Task: estimate the DD-RSH-CAM with spin-orbit coupling result for defect chalcopyrite cadmium gallium selenide (space group I-4).
Answer: computed excess of the least direct gap over the band gap by DD-RSH-CAM 0.00 eV

Q: What does DD-RSH-CAM with spin-orbit coupling give for Ba₄Bi₃KO (space group I4/mcm)?
A: The computed excess of the least direct gap over the band gap by DD-RSH-CAM is 0.10 eV.

Task: estimate the DD-RSH-CAM result for potassium chlorate (space group P-4m2).
Answer: computed excess of the least direct gap over the band gap by DD-RSH-CAM 0.04 eV

Q: What does DD-RSH-CAM give for neodymium phosphate (space group P2₁/c) (remark: 4f levels left out)?
A: The computed excess of the least direct gap over the band gap by DD-RSH-CAM is 0.06 eV.

Q: What does DD-RSH-CAM with spin-orbit coupling give for KSbS2 (space group C2/c)?
A: The computed excess of the least direct gap over the band gap by DD-RSH-CAM is 0.00 eV.

Q: What does DD-RSH-CAM with spin-orbit coupling give for BaAs2O6 (space group Fd-3m)?
A: The computed excess of the least direct gap over the band gap by DD-RSH-CAM is 0.39 eV.

Q: What does DD-RSH-CAM with spin-orbit coupling give for BiO₆Sr₂Y (space group Pn-3)?
A: The computed excess of the least direct gap over the band gap by DD-RSH-CAM is 0.00 eV.

Q: What does DD-RSH-CAM with spin-orbit coupling give for ZnGa2GeP4 (space group I-4)?
A: The computed excess of the least direct gap over the band gap by DD-RSH-CAM is 0.18 eV.

Task: estimate the DD-RSH-CAM with spin-orbit coupling result for K3SnOF5 (space group P21).
Answer: computed excess of the least direct gap over the band gap by DD-RSH-CAM 0.00 eV

Q: What does DD-RSH-CAM give for low-cristobalite aluminum phosphate (space group C222₁)?
A: The computed excess of the least direct gap over the band gap by DD-RSH-CAM is 0.00 eV.

Q: What does DD-RSH-CAM with spin-orbit coupling give for ordered Mg₀.₅Zn₀.₅S (space group Pna2₁)?
A: The computed excess of the least direct gap over the band gap by DD-RSH-CAM is 0.00 eV.

Task: estimate the DD-RSH-CAM with spin-orbit coupling result for BiOF (space group R3).
Answer: computed excess of the least direct gap over the band gap by DD-RSH-CAM 0.28 eV

Q: What does DD-RSH-CAM give for dicalcium silicate (space group P4/mmm)?
A: The computed excess of the least direct gap over the band gap by DD-RSH-CAM is 0.61 eV.

Q: What does DD-RSH-CAM give for cristobalite-type boron phosphate?
A: The computed excess of the least direct gap over the band gap by DD-RSH-CAM is 0.26 eV.

Task: estimate the DD-RSH-CAM with spin-orbit coupling result for NaO₃Sb (space group C2/m).
Answer: computed excess of the least direct gap over the band gap by DD-RSH-CAM 0.00 eV

Q: What does DD-RSH-CAM give for aluminum thiophosphate (space group P-42c)?
A: The computed excess of the least direct gap over the band gap by DD-RSH-CAM is 0.40 eV.